First-principles data

KAgSc2O4 [P-3m1] by an optimally tuned hybrid (PBE-based) → SR exact-exchange weight from optimal tuning 27.1 %, Wannier function spread (tuning orbital) 1.20 Å²
CsLaTe2 [R-3m] by r2SCAN+rVV10 → volume 43 A^3/atom